Calculated properties

Crystal & Symmetry & Case & Theory & Remark & Result \\
\hline
polar o-ZrO2 co-doped on the cation sublattice with Sr (6.25%) and Ta (12.5%) & - & cell and ions relaxed to zero stress, single Zr26Ta4Sr2O64 SQS cell & r2SCAN+rVV10 & - & density 6.503 g/cm3; effective phonon frequency of the polar modes 280 1/cm \\
AlN(10-10), with one NH2 on each top Al and one H on each top N & - & band of the bend of NH bonded to Al and Hf (mixed with the Al-N stretch of NH2 bonded to Al; the higher in wavenumber of 2 such; one mode per cell) at the reacting site after the step N-H* + N-Hf(NH2)3* → (N)2Hf(NH2)2* + NH3 (earlier: HfCl4 binds at N-H and loses Cl as HCl, then NH3 replaces the grafted group's Cl with NH2, releasing HCl (three times)), 0.9 nm² cell & r2SCAN+rVV10 & the product may have lower forms & ω_harm 717 1/cm \\
substitutional nitrogen (N_O) with additional fluorine near the a-HfO2/a-In2O3 heterointerface & - & 5.5 Å into the a-In2O3 from interface 1 & HSE & one site in one model; includes a wider rearrangement of the stack; an unsure charge correction; its depth differs with its charge; not checked against measurements & E_bind (> 0 if bound) relative to interstitial F 5.8 Å into amorphous In2O3, E_F at VBM (a-In2O3) 0.98 eV; fluorine binding energy with respect to interstitial F 5.8 Å into amorphous In2O3 (positive = bound), Fermi level in the middle of the amorphous In2O3 band gap 0.98 eV \\
the reaction cyclo[C(CHCO)CHCHCHCH]* → cyclo[C(CH)CHCHCHCH]* + CO* on Rh(100) & - & - & rev-vdW-DF2 & - & length of the breaking C-C bond at the TS 1.90 Å; absolute value of the transition-state imaginary frequency, frozen slab 401 1/cm; net Bader charge on the adsorbate in the activated complex -0.54 e; ΔE_ZPE‡ for the forward reaction -0.04 eV \\
molybdenum disilicide & I4/mmm, no. 139 & cleavage along a (001) plane decorated with B interstitials, C11b, B areal density 2.44 atoms/nm², i.e. 1 per 4 primitive cells of the cleavage plane, no net charge, cleavage between layers separated by 1.33 Å, symmetric Si termination & PBEsol on rescaled r2SCAN geometries & not checked against measurements & change in rigid work of separation per B atom relative to the pure crystal -1.76 eV; ideal cleavage strength (rigid separation, estimated at the opening where the r2SCAN stress peaks) 32.7 GPa; relative change in cohesive strength vs. the pure crystal (estimated at the r2SCAN peak-stress separation) -8.6 % \\
the reaction 21/2 [AlH(CH3)2]2(g) + 3 [CuI]3(g) → Cu9Al4(s) + 8 Al(CH3)3(g) + 9 Al(CH3)2I(g) + 21/2 H2(g) & - & - & r2SCAN+rVV10//rev-vdW-DF2 & this method missed its lab check, putting depositions too far uphill & reaction energy without zero-point or thermal corrections -5.19 eV; free energy of reaction, ΔG_r, at 200 °C and a partial pressure of 1 bar for each gas -15.24 eV; free energy of reaction, ΔG_r, at 300 °C and a partial pressure of 1 bar for each gas -17.17 eV; free energy of reaction, ΔG_r, at 400 °C and a partial pressure of 1 bar for each gas -19.11 eV \\
amorphous InGaZnO4 (cooled at 270 K/ps) & - & O vacancy holding one H (charge 0; as H on metal; the missing O was bonded to 1 In and 2 Ga; nearest metals Ga at 1.7 Å, Ga at 1.7 Å, Zn at 2.9 Å, In at 3.4 Å and Zn at 3.5 Å) & HSE06 on r2SCAN geometries & not checked against measurements; a learned potential made the glass; this form is never the stable one in HSE06 & standard deviation of the full EPR spectrum due to In, Ga and H hyperfine splittings 413.6 mT; rms width of the whole ESR spectrum from In, Ga and H hyperfine coupling with the dominant nucleus omitted 9.7 mT; spin participation ratio (as a fraction of a cell of about 170 atoms) 0.037 \\
reaction HCl* → Cl* + H* on Si-terminated MnP-type RhSi(011) (axes b < a < c) precovered with 15.2 F per nm² & - & A = 1.58 nm² & optB88-vdW//rev-vdW-DF2 & the same calculation in rev-vdW-DF2 missed its lab check on clean surfaces' barriers; the layer has a lower arrangement that the search missed; the surface itself rearranges; the layer rearranges into a lower form than its reference; may include a further rebuilding of the surface; the layer is metastable; only an estimate, as no saddle converged; a reactant or product has no intact minimum & apparent activation barrier, referenced to the gas-phase reactant 0.13 eV; ΔE_TS relative to the clean surface (gas-phase reference for both) 0.38 eV \\
non-passivated (11-20) surface of 4H-SiC & - & C atom (bonded to 3 H and N; one of 8 alike) of intact adsorbed Hf(NMe2)4, coverage 0.93 × 10¹⁴ cm⁻² & r2SCAN+rVV10 & partly dissociated, with a bond stretched by over 18% & shortest C–H bond length 1.09 Å; longest C-H bond distance 1.10 Å; C–N bond length 1.47 Å; vertical distance above the highest heavy atom of the adsorbate-free surface 2.7 Å \\
amorphous Ga-Zn-O with Ga:Zn = 1:5 & - & O atom (bonded to 1 Ga and 2 Zn; 3.62 Å from the defect) at interstitial H (charge -1; as a hydroxyl; nearest metals Zn at 2.3 Å, Zn at 2.4 Å, Zn at 2.6 Å, Ga at 2.6 Å and Zn at 2.6 Å) & HSE06 on r2SCAN geometries & such values missed their lab check; a learned potential made the glass; metals trap two of the electrons, and in HSE06 such forms are almost never as stable as charge +1; includes a lasting rearrangement of the glass; the sign means little, as η is near 1 & ¹⁷O quadrupolar coupling constant C_Q -4.75 MHz \\
monoclinic zirconia & P2_1/c, no. 14 & pair made of a strontium-for-zirconium substitution and a tantalum-for-zirconium substitution, charge -2, spin 1/2, about C1 symmetry, nucleus: Zr with 7 O at 2.06 to 2.27 Å, 3.42 Å from the atom with the most spin & HSE & - & N↑ − N↓ in the atom's Voronoi cell 0.012 electrons; s contribution to the site's PAW-sphere spin magnetisation 0.003 electrons; d-projected spin magnetization within the atom's PAW sphere 0.009 electrons \\
reaction Ti(N(CH3)2)3Cp(g) + SiCl4(g) → TiSi(s) + 4 C2H4(g) + 3 HCN(g) + 4 HCl(g) & - & - & ωB97M(2) with measured sublimation enthalpies and rev-vdW-DF2's formation energy of the solid & the same calculation in ωB97M-V missed its lab check & Δ_rH(298 K) 9.32 eV \\
wurtzite beryllium oxide & - & lithium-for-beryllium substitution, spin state with total moment 1 μB for defect charge 0 and 0 μB for defect charge -1 & r²SCAN & such energies were too low in their lab check & vertical PL energy, conduction band electron captured by the defect at q = 0 7.43 eV; E_abs for hole photoemission to the valence band from q = 0 (vertical) 1.13 eV \\
gas-phase reaction WOF4(PH3) → WOF4 + PH3 & - & - & a collision-limit estimate on ωB97M-V//PBE0-D3(BJ) & not checked against measurements; at the collision or kT/h limit & common logarithm of an upper bound on the high-pressure-limit rate constant in s⁻¹ at 400 °C 13.1 \\
elementary step CHCHCH* + * → CHCHC* + H* on Mo5Si3(110) with Si termination & - & - & rev-vdW-DF2 & this method missed its lab check; the barrier may be too low, as DFT didn't follow the whole path; the barrier may be far too high, as the path may not begin at the reactant's lowest pose & intrinsic activation energy of the surface step, from the adsorbed reactant 1.08 eV \\
I-adsorbed Au(100) (θ = 8.9 I/nm², initially adsorbate-free surface) & - & cell area 1.34 nm² & r2SCAN+rVV10 & a rebuilt layer, which a real surface needn't reach & broken backbonds per supercell 16 \\
zinc-blende InP & F-43m & Mg on In's site next to P on In's site, charge 0, spin 1/2, about C1 symmetry & r2SCAN on HSE06 geometries & - & net spin magnetization summed over all In sites 0.13 electrons; net spin magnetization summed over all Mg sites 0.00 electrons; net spin magnetization summed over all P sites 0.87 electrons \\
gaseous SiMeCl & - & name: chloro(methyl)silicon & binary-encounter-Bethe (BEB) theory on G0W0 levels//ωB97X-D3(BJ) & not checked against measurements & rate coefficient for ionization by electron impact (Maxwell–Boltzmann distribution, k_BT_e = 2 eV) 3.8e-16 m³/s; rate coefficient for ionization by electron impact (Maxwell–Boltzmann distribution, k_BT_e = 3 eV) 2.8e-15 m³/s; rate coefficient for ionization by electron impact (Maxwell–Boltzmann distribution, k_BT_e = 5 eV) 1.7e-14 m³/s; rate coefficient for ionization by electron impact (Maxwell–Boltzmann distribution, k_BT_e = 10 eV) 8.1e-14 m³/s \\
aminated monoclinic HfO2(001), with 3.8 bridging NH2 and 3.8 bridging OH per nm², then modified (NH2 replaced by Cl: 0.9 per nm²) & - & recoil ejection of HfCl from the surface, 17.14 eV kick of the HfCl group as a whole away from the surface along its normal, attached through 5 Hf-O bonds, Hf 2.54 Å below the topmost atom, 1.06 nm² cell at 0 K, one trajectory, fragment = kicked atoms with any co-departing ligands, minus dropped ones & r2SCAN molecular dynamics & may be off, as the trajectory didn't conserve energy well & height of the departing fragment above its starting position at 119.8 fs 3.52 Å; height of the departing fragment above its starting position at 142.3 fs 4.00 Å; height of the departing fragment above its starting position at 167.8 fs 4.51 Å; height of the departing fragment above its starting position at 194.8 fs 5.01 Å; height of the departing fragment above its starting position at 221.8 fs 5.50 Å; height of the departing fragment above its starting position at 251.8 fs 6.02 Å \\
NbAl3 & I4/mmm & Cu migration by the vacancy mechanism, on Al's site, paired with a vacancy of Al & optB86b-vdW on r2SCAN geometries & not checked against measurements & vacancy–solute binding energy, positive for attraction -0.16 eV \\
the reaction Ru(CH2CHCHCH2)(CO)3* → Ru(CH2CHCHCH)(CO)3* + H* on Ru(0001) precovered with 1.9 CH2CHCHCH2 per nm² & - & 1.59 nm² cell & harmonic transition-state theory on r2SCAN+rVV10//rev-vdW-DF2 & the same calculation in rev-vdW-DF2 missed its lab check on clean surfaces' barriers; may be too fast, as any rise to the separated fragments isn't counted & log10 of the reactive sticking coefficient at 300 °C, neglecting site blocking by the layer 0.0 \\
a shorted capacitor of tetragonal (P4mm) PbTiO3 (001) between SrO-ended SrRuO3(001) electrodes & - & 17 cation planes thick, ending in TiO2, cubic perovskite SrRuO3 strained to fit the film, abrupt single-domain model, with Nb in place of all the outermost cations at its top interface, polarized away from the top interface, reached by spontaneous reversal from the opposite polarity & RPBE on r2SCAN+rVV10 geometries & the same calculation in HSE06 missed its lab check; sensitive to the k-mesh; carriers spilled into the film in r2SCAN+rVV10, so barriers and fields reflect a pinned band edge, not the interface; electrons in the film probably pin an interface's barrier & electron injection barrier at the electrode from which the polarization points away 0.28 eV; n-type SBH (polarization into the interface) -0.32 eV; hole Schottky barrier height with polarization pointing away from the interface 1.46 eV; Φ_p (P pointing toward the interface) 2.06 eV \\
oxidative addition of SiH2Cl2 at the Ir centre of Ir(Me-amd)(CO)2 in the gas phase to yield Ir(Me-amd)(SiH2Cl)Cl(CO)2 & - & Me-amd: N,N'-dimethylacetamidinate & PW6B95-D3(BJ)//ωB97X-D3(BJ) & the same calculation in ωB97M-V missed its lab check on transition metals' reaction enthalpies; the path may end in a higher isomer of the product & ΔH_r(T = 298 K) -33.8 kJ mol⁻¹ \\
In2O3 in the amorphous phase & - & In atom (bonded to 6 O; 2.37 Å from the defect) at an O vacancy (charge +2; the missing O was bonded to 4 In; nearest metals In at 2.4 Å, In at 2.4 Å, In at 2.4 Å, In at 2.5 Å and In at 3.1 Å) & LAK on r2SCAN geometries & such values missed their lab check, which had only other elements; a learned potential made the glass & ¹¹⁵In nuclear quadrupole coupling constant (C_Q) -104 MHz \\
gaseous SiMe(NMe2)3 & - & name: tris(dimethylamino)(methyl)silane & G0W0@ωB97X-D3(BJ)//ωB97X-D3(BJ) & not checked against measurements & binding energy of occupied level 11 counted down from the HOMO, degenerate levels counted once 20.1 eV; binding energy of occupied level 12 counted down from the HOMO, degenerate levels counted once 20.8 eV; binding energy of occupied level 13 counted down from the HOMO, degenerate levels counted once 22.2 eV; binding energy of occupied level 14 counted down from the HOMO, degenerate levels counted once 22.8 eV; binding energy of occupied level 15 counted down from the HOMO, degenerate levels counted once 27.3 eV; binding energy of occupied level 16 counted down from the HOMO, degenerate levels counted once 27.8 eV \\
individual P atom on the (0001) surface of Mg & - & - & r2SCAN+rVV10 & this method missed its lab check on barriers & ΔE_hop, easy direction 0.215 eV \\
reaction AlH(iPr-amd)* → AlH* + iPr-amd* on Al/Cu-terminated η2-CuAl(001) (axes b < c < a) & - & iPr-amd: N,N'-diisopropylacetamidinate & rev-vdW-DF2 & this method missed its lab check; the barrier may be far too high, as the path may not begin at the reactant's lowest pose & intrinsic activation energy of the surface step, from the adsorbed reactant 0.95 eV \\
pristine Al(111) slab & - & band of the Mo-C stretch of C bonded to Mo and O (one mode per cell) at the reacting site after the step Mo(CO)6 → Mo(CO)5* + CO*, simulation cell of 1.1 nm² & r2SCAN+rVV10 & the product may have lower forms & average length of the bonds undergoing the stretching vibration 2.029 Å; Cartesian interatomic force constant along the bond 7.0 eV/Å² \\
an O vacancy near the interface of GeO2 on Ge(001) & - & 1.9 Å into the amorphous GeO2 from interface 1, total charge 0, reaction: Ge-Ge + H2O → Ge-OH + H-Ge & HISS & one path at one site in one model; may include a change elsewhere in the stack; the products have a lower arrangement; not checked against measurements & reaction energy, ΔE 0.78 eV \\
Zr–O bond cleavage in Zr(OH)3-OZr(OH)3 (ZrO2 cluster model) by HO2⁻ in aqueous solution with the anion's O–O bond left intact & - & 3 additional explicit water molecules, 1 M etchant, pathway in which the metal first binds the incoming group & r2SCAN-D4/SMD//B3LYP-D4 & this method missed its lab check; the change with temperature is unreliable; the metal has fewer neighbors than in many solids, so may react far more easily than its film; the metal may hold too few waters; ωB97M-V's barriers on metals are below measured ones; forms with a further bridge, which can be much lower, were left out & common logarithm of the transition-state theory (TST) rate per bond per second in 1 molar etchant at 80 °C 7.3 \\
CH3C(O)CC(CH3)O adsorbed on the Co/Si termination of CoSi2(110) & - & - & rev-vdW-DF2 & the surface itself rearranges & net Bader charge of the adsorbate -2.36 e; work-function difference between the surface with and without the adsorbate, one adsorbate per 1.21 nm² -0.29 eV; highest-frequency harmonic mode of the adsorbate 3076 1/cm \\
bare amorphous Al2O3 & - & one impact of a neutral 25 eV Ar atom, incident along the normal, on a line that passes 0.83 Å from O 1.5 Å below the top and 1.21 Å from Al 1.9 Å below the top, slab at 0 K, at the moment of the greatest force on the projectile & PBEsol on r2SCAN geometries & not checked against measurements; one trajectory, not a mean; a learned potential made the glass & potential energy referenced to the undisturbed surface and a distant projectile 8.16 eV \\